Crystal & Symmetry & Case & Functional & Remark & Result & lab value \\
\hline
MgCu$_4$S$_5$ & #160 & - & PBE & - & mass density 3.877 g/cm3; average nearest-neighbor distance 2.281 Å; lattice constant a 3.735 Å; cell parameter along the c axis 46.66 Å; mean bond length between the Cu site and its 4 nearest neighbours 2.279 Å & - \\
NbAs & P63/mmc & - & PBEsol & - & mass density 8.149 g/cm3; average nearest-neighbor distance 2.612 Å; lattice constant a 3.358 Å; cell parameter along the c axis 7.004 Å; mean bond length between the As site and its 6 nearest neighbours 2.612 Å & NbAs (tetragonal, I41md): density = 7.93 g/cm³ \\
W$_2$PtS$_6$ & #156 & - & PBE+D3(BJ) & - & mass density 7.824 g/cm3; average nearest-neighbor distance 2.415 Å; lattice constant a 3.211 Å; cell parameter along the c axis 17.95 Å; mean bond length between the Pt site and its 6 nearest neighbours 2.414 Å & - \\
BaCo$_2$P$_2$ & #139 & - & PBEsol & - & mass density 6.087 g/cm3; average nearest-neighbor distance 2.410 Å; lattice constant a 3.741 Å; cell parameter along the c axis 12.36 Å; mean bond length between the Ba site and its 22 nearest neighbours 3.574 Å & a = 3.804, c = 12.419 Å (ThCr2Si2 type, polycrystal, powder XRD Rietveld) \\
B1 SiC & - & - & r2SCAN & - & mass density 4.075 g/cm3; average nearest-neighbor distance 2.014 Å; lattice constant a 4.028 Å; shortest interatomic distance involving Si 2.014 Å & SiC (2H wurtzite, P63mc): density = 3.2 g/cm³ (single crystal, X-ray density, X-ray diffraction) \\
rock-salt VH & - & - & PBEsol & - & mass density 5.818 g/cm3; average nearest-neighbor distance 1.950 Å; lattice constant a 3.900 Å; mean bond length between the V site and its 6 nearest neighbours 1.950 Å & VH (phase not stated): density = 5.4 g/cm³ \\
cubic LaAlO$_3$ & - & uniaxial strain ε = +2% along [001] & PBE & - & mass density 6.359 g/cm3; average nearest-neighbor distance 2.062 Å; shortest bond length from Al to its first coordination sphere 1.895 Å; maximum distance from Al to its first-shell neighbors 1.943 Å; mean lateral strain ε$_{lat}$ -0.526 % & unstrained LaAlO3 (pseudocubic perovskite, R-3c): density = 6.51 g/cm³ (single crystal, 298 K) \\
TiSiO$_4$ & #46 & - & PBEsol & - & mass density 1.730 g/cm3; average nearest-neighbor distance 1.681 Å; lattice constant a 5.460 Å; unit cell dimension b 9.637 Å; cell parameter along the c axis 10.21 Å; mean bond length between the Ti site and its 4 nearest neighbours 1.797 Å & - \\
Ba$_3$HfZr$_2$O$_9$ & #65 & - & PBEsol & - & mass density 6.956 g/cm3; average nearest-neighbor distance 2.257 Å; lattice constant a 5.910 Å; unit cell dimension b 17.73 Å; cell parameter along the c axis 4.178 Å; mean bond length between the Zr site and its 6 nearest neighbours 2.094 Å & - \\
YAl$_2$InN$_4$ & #10 & - & PBEsol & - & mass density 6.015 g/cm3; average nearest-neighbor distance 2.137 Å; lattice constant a 5.343 Å; unit cell dimension b 3.145 Å; cell parameter along the c axis 5.443 Å; angle β between the conventional lattice vectors a and c 108.7 degrees & - \\
MgZnSSe & #160 & - & PBE & - & mass density 4.449 g/cm3; average nearest-neighbor distance 2.617 Å; lattice constant a 3.759 Å; cell parameter along the c axis 18.37 Å; mean bond length between the Zn site and its 6 nearest neighbours 2.631 Å & - \\
CoIrAl$_5$ & #8 & - & PBEsol & - & mass density 6.505 g/cm3; average nearest-neighbor distance 2.517 Å; lattice constant a 8.701 Å; unit cell dimension b 2.838 Å; cell parameter along the c axis 7.996 Å; angle β between the conventional lattice vectors a and c 93.25 degrees & - \\
Zn4SeTe3 & I-42m & - & r2SCAN & - & mass density 5.561 g/cm3; average nearest-neighbor distance 2.541 Å; lattice constant a 6.003 Å; cell parameter along the c axis 11.99 Å; mean bond length between the Zn site and its 4 nearest neighbours 2.600 Å & - \\
GaBSb$_2$ & #156 & - & PBEsol & - & mass density 5.882 g/cm3; average nearest-neighbor distance 2.380 Å; lattice constant a 3.970 Å; cell parameter along the c axis 6.702 Å; mean bond length between the B site and its 4 nearest neighbours 2.368 Å & - \\
HfS2 & P63/mmc & - & PBE+D3(BJ) & - & mass density 6.279 g/cm3; average nearest-neighbor distance 2.560 Å; lattice constant a 3.509 Å; cell parameter along the c axis 12.03 Å; shortest interatomic distance involving Hf 2.560 Å & HfS2 (P-3m1): density = 6.03 g/cm³ \\
ScGa3Al2N6 & P3m1 & - & PBE & - & mass density 4.578 g/cm3; average nearest-neighbor distance 1.949 Å; lattice constant a 3.232 Å; cell parameter along the c axis 15.72 Å; mean bond length between the Sc site and its 4 nearest neighbours 2.055 Å & - \\
HfTaNbN$_3$ & #107 & - & PBEsol & - & mass density 12.66 g/cm3; average nearest-neighbor distance 2.171 Å; lattice constant a 3.122 Å; cell parameter along the c axis 13.31 Å; mean bond length between the N site and its 6 nearest neighbours 2.213 Å & - \\
MgCoO$_2$ & #156 & - & PBE & not the ground state & mass density 3.982 g/cm3; average nearest-neighbor distance 1.977 Å; lattice constant a 3.273 Å; cell parameter along the c axis 10.36 Å; mean bond length between the Co site and its 4 nearest neighbours 1.987 Å & - \\
KTlIn2C2 & P-6m2 & - & PBEsol & - & mass density 6.494 g/cm3; average nearest-neighbor distance 2.549 Å; lattice constant a 3.747 Å; cell parameter along the c axis 10.45 Å; mean bond length between the K site and its 12 nearest neighbours 3.339 Å & - \\
rock-salt ScN & Fm-3m & +1.6% biaxial strain in the (001) plane & PBEsol & - & mass density 4.274 g/cm3; average nearest-neighbor distance 2.219 Å; shortest bond length from Sc to its first coordination sphere 2.219 Å; maximum distance from Sc to its first-shell neighbors 2.272 Å; ε$_{zz}$ (z normal to the (001) plane) -0.771 % & unstrained ScN (cubic, Fm-3m): density = 4.21 g/cm³ (theoretical density) \\
CdSiCO & P3m1 & - & PBEsol & - & mass density 5.044 g/cm3; average nearest-neighbor distance 1.925 Å; lattice constant a 3.345 Å; cell parameter along the c axis 5.726 Å; mean bond length between the O site and its 3 nearest neighbours 2.021 Å & - \\
NaBiO$_2$ & #11 & - & PBE & doubtful & mass density 5.721 g/cm3; lattice constant a 6.873 Å; cell parameter along the c axis 7.019 Å & - \\
Pb$_5$ZnS$_5$Se & #3 & - & PBEsol & - & mass density 7.242 g/cm3; average nearest-neighbor distance 2.660 Å; lattice constant a 4.242 Å; unit cell dimension b 7.026 Å; cell parameter along the c axis 10.43 Å; angle β between the conventional lattice vectors a and c 98.47 degrees & - \\
PbGeSTe & #59 & - & PBE & - & mass density 6.694 g/cm3; average nearest-neighbor distance 2.914 Å; lattice constant a 4.236 Å; unit cell dimension b 6.029 Å; cell parameter along the c axis 8.537 Å; mean bond length between the Ge site and its 6 nearest neighbours 2.949 Å & - \\
PbSrZr2O6 & P4/mmm & - & r2SCAN & - & mass density 6.645 g/cm3; average nearest-neighbor distance 2.244 Å; lattice constant a 4.152 Å; cell parameter along the c axis 8.309 Å; mean bond length between the Pb site and its 12 nearest neighbours 2.959 Å & - \\
VTiSi & #216 & - & PBEsol & - & mass density 4.044 g/cm3; average nearest-neighbor distance 2.567 Å; lattice constant a 5.929 Å; mean bond length between the Ti site and its 8 nearest neighbours 2.567 Å & - \\
BiMnO$_3$ & #160 & - & PBE & - & mass density 7.983 g/cm3; average nearest-neighbor distance 2.024 Å; lattice constant a 5.610 Å; cell parameter along the c axis 7.143 Å; mean bond length between the Mn site and its 6 nearest neighbours 2.019 Å & BiMnO3 (perovskite): density = 8.43 g/cm³ (from unit-cell volume) \\
TaCrN$_2$ & #25 & - & PBEsol & - & mass density 11.62 g/cm3; average nearest-neighbor distance 2.110 Å; lattice constant a 2.749 Å; unit cell dimension b 2.812 Å; cell parameter along the c axis 4.826 Å; mean bond length between the Ta site and its 6 nearest neighbours 2.145 Å & - \\
KLaZr$_2$O$_6$ & #123 & - & r2SCAN & - & mass density 5.373 g/cm3; average nearest-neighbor distance 2.225 Å; lattice constant a 4.115 Å; cell parameter along the c axis 8.332 Å; mean bond length between the Zr site and its 6 nearest neighbours 2.080 Å & - \\
B$_2$NP & #187 & - & rev-vdW-DF2 & - & mass density 2.237 g/cm3; average nearest-neighbor distance 1.687 Å; lattice constant a 2.922 Å; cell parameter along the c axis 6.684 Å; mean bond length between the P site and its 3 nearest neighbours 1.687 Å & - \\
Na$_4$Au$_2$SbAs & #38 & - & PBE & - & mass density 5.716 g/cm3; average nearest-neighbor distance 2.834 Å; lattice constant a 5.881 Å; unit cell dimension b 9.163 Å; cell parameter along the c axis 7.360 Å; mean bond length between the Au site and its 4 nearest neighbours 2.778 Å & - \\
La2Ag4SnGa & R-3m & - & LDA & - & mass density 8.824 g/cm3; average nearest-neighbor distance 2.926 Å; lattice constant a 4.936 Å; cell parameter along the c axis 24.02 Å; mean bond length between the Sn site and its 8 nearest neighbours 3.081 Å & - \\